First-principles data

SevenNet-0 (machine-learned potential) predicts that monoclinic strontium zirconium tin oxide (Sr₂ZrSnO₆) (space group C2/m) has a Voigt–Reuss–Hill shear modulus of 72.88 GPa and a VRH-averaged elastic modulus E of 187.5 GPa.

PBE0@PBE predicts that a two-dimensional (2D) nanosheet of platinum telluride (PtTe₂) (+2.25% uniaxial strain along the shortest lattice vector) has a calculated VBM–CBM gap of 1.52 eV.

RPBE gives orthorhombic hafnium tungsten oxide (HfWO₅) (space group Pmn2₁) ((010) biaxial strain, ε = -1%) a m_e* of 0.81 mₑ.

PBE+D3(BJ) gives trigonal Tl₂Al₂SSe₃ (space group P3m1) (uniaxial strain ∥ [11̄00]: -0.8%) a m_e* of 0.10 mₑ.

PBEsol predicts that zinc-blende BSb has an orientationally averaged effective hole mass (harmonic average) of 0.206 mₑ.

MACE-MPA-0 (machine-learned potential) predicts that orthorhombic hafnium cobalt ruthenium silicide (Hf₂CoRu₃Si₄) (space group C222) has a heat of formation of -0.73 eV per atom.

HSE06@PBE gives monoclinic SnSi₆Ge₇ (space group C2) a calculated VBM–CBM gap of 1.06 eV.

PBE predicts that hexagonal Hf-Ga compound Hf₅Ga₃ (space group P6₃/mcm) ((0001) biaxial strain, ε = +2.4%) has a N(E) within ~0.4 eV of E_F of 0.749 states/eV per atom.